At the r2SCAN+rVV10 level, a Si atom (in BrSi; bonded to Br, and to 2 Ru of the surface) of reacted SiBr4 (split into BrSi (on Ru), 2 × Br (on Al and Ru) and Br (on Ru)) on bare RuAl(110) (coverage 1.00 per nm²) (remark: other products may be lower) shows a Si–Br bond length of 2.21 Å, a distance from Si to the nearest surface Ru atom of 2.22 Å, a longest adsorbate–surface Si–Ru bond of 2.30 Å and a height relative to the topmost heavy atom of the surface before adsorption of 1.8 Å.